Simulation summary

Compound & Case & Functional & Remark & C_Q (e²qQ/h) of ⁶⁷Zn [MHz] & Quadrupolar asymmetry parameter ηQ \\
\hline
InGaZnO4 in the amorphous phase & Zn atom (bonded to 5 O; to 4 O without the defect; 2.81 Å from the defect) at an O vacancy holding two H (charge +2; as one H on metal and a hydroxyl; the missing O was bonded to 3 In and 1 Zn; nearest metals In at 2.0 Å, In at 2.3 Å, In at 2.4 Å, Zn at 2.4 Å and Zn at 3.0 Å) & DFT-r2SCAN & such values missed their lab check; a learned potential made the glass & 30.3 & 0.59 \\